Simulation summary

- LuTlTe2 in I4/mcm, No. 140: PBEsol CBM effective mass 0.26 m₀
- ordered ScTa0.5Nb0.5O4 in P2, No. 3, [010]–[100] shear strain: +6.75%: r²SCAN CBM effective mass 2.27 m₀